DFT results

The neutral Ni vacancy (site 3 of 5) in Mn3FeNi12 in Cmmm (32-atom supercell) was studied in BEEF-vdW, where its density of electronic states g(E) within roughly 0.4 eV on either side of the Fermi level equals 0.943 states/eV per atom, its spin polarisation in the vicinity of the Fermi level equals -15.12 %, its total magnetic moment per cell equals 39.17 Bohr magnetons and its maximum local spin moment equals 3.444 Bohr magnetons.
The neutral Sc vacancy (site 1 of 3) in Y2Sc3InN6 in Pmm2 (24-atom supercell) was studied in DFT (PBEsol) (remark: doubtful), where its total magnetic moment per cell equals 0.140 Bohr magnetons and its maximum local spin moment equals 0.023 Bohr magnetons.
Within HSE06@PBE, Zn3S2Se in P3m1 is found to have a calculated maximum bandgap in the neighbourhood of the Fermi energy of 2.640 eV and a calculated energy of the lowest unoccupied state relative to the highest occupied state of 2.640 eV.
PtCu2Ag3 in Cm was studied in DFT (PBEsol), where its average volume per atom equals 14.6 Å³ per atom.
The neutral Cu vacancy (next to 8 Ag and 4 Cu) in Ag5Cu3 in Cm (32-atom supercell) was studied in DFT (PBEsol), where its density of electronic states g(E) within roughly 0.4 eV on either side of the Fermi level equals 0.288 states/eV per atom.
Se substituting for P in LaPd5P in P4/mmm (1 in 4) was studied in vdW-DF3-opt1, where its substitution energy E_sub equals 1.07 eV.
MnCu2TeO6 in R3 was studied in DFT-LDA, where its calculated energy of the lowest unoccupied state relative to the highest occupied state equals 0.000 eV.
Within HSE06 hybrid DFT, MgLa2Co2 (101) in P4/mbm (film 8.7 angstroms in thickness) is found to have a work function φ of 2.36 eV.
Within DFT (PBEsol), MgSnPAs in Cc is found to have a B0 of 56 GPa.
The (010) surface of NaHgSe in C2/m (13.4 Å film) was studied in DFT-LDA, where its electron affinity equals 3.55 eV.
LaYS2 (11-20) in R-3m (film 3.9 angstroms in thickness) was studied in r2SCAN meta-GGA, where its work function φ equals 2.39 eV.
Within DFT-LDA, Ti3NbFe2 (110) in P4/mmm (film 10.4 angstroms in thickness) is found to have a density of electronic states g(E) within roughly 0.2 eV on either side of the Fermi level of 0.846 states/eV per atom.
Within HSE06 hybrid DFT, the (110) surface of Ru2AlSi in P4/mmm (4.1 Å film) (remark: doubtful: it includes the strain energy of another functional's geometry) is found to have a surface energy γ of 2.49 J m⁻².
BaAg4As2 (001) in P42/mnm (film 4.3 angstroms in thickness) was studied in HSE06 hybrid DFT, where its electron affinity equals 1.69 eV.
Within MS2, CdS (11-20) in R3m (film 8.2 angstroms in thickness) is found to have a calculated minimum direct band gap of 2.152 eV. In experiments on bulk CdS (P63mc), the band gap is 2.42 eV (bulk).
A P atom occupying a B lattice site in AlB2-type NbB2 (1/16 substitution) was studied in r2SCAN meta-GGA, where its a equals 3.130 Å, its cell parameter along the c axis equals 3.377 Å, its average distance from the impurity site to the 3 nearest atoms equals 1.926 Å and its relative change in mean atomic volume equals 3.469 %.
PbMn2O6 in P-31m was studied in r2SCAN meta-GGA (remark: not the ground state), where its minimum optical phonon frequency ω_min at the Γ point (imaginary modes negative) equals 136.1 cm^-1.
Te substituting for Br in RbCaBrI2 in P21/m (1 in 6) was studied in r2SCAN+D3(BJ)-ATM, where its total magnetic moment per cell equals 1 Bohr magnetons.
Within r2SCAN meta-GGA, an As atom occupying a Cr lattice site in TiCr2 in Fd-3m (1/16 substitution) is found to have an a of 6.837 Å, an average distance from the impurity site to the 6 nearest atoms of 2.478 Å and a relative change in mean atomic volume of 0.578 %.
Within DFT (PBEsol), FeCo5Al4 (110) in P4/mmm (film 6.0 angstroms in thickness) is found to have a surface energy γ of 2.47 J m⁻².
A 2D sheet of SnSeS was studied in r2SCAN meta-GGA, where its E_vac − E_VBM equals 6.50 eV.
Within MS-PBEl, CrRh2 in I4/mmm is found to have a calculated band gap of 0.00 eV.
Within HSE12, Ta2RuFe3 (10-10) in P63/mmc (film 8.2 angstroms in thickness) is found to have a density of electronic states g(E) within roughly 0.2 eV on either side of the Fermi level of 0.330 states/eV per atom, a spin polarisation in the vicinity of the Fermi level of 2.55 % and a maximum local spin moment of 3.498 Bohr magnetons.
TaNb3C5 in Cm was studied in PET-OMat-S (machine-learned potential), where its isotropic shear modulus μ (Hill approximation) equals 152.4 GPa, its E_Hill equals 376.5 GPa, its highest Gamma-point phonon wavenumber of the calculated cell equals 676.0 cm^-1, its E_mix (ref. Ta4C5 and Nb4C5, both I4/m) equals 0.886 meV/atom, its VRH Poisson's ratio equals 0.235 and its longitudinal acoustic velocity (polycrystalline average) equals 7.494 km/s.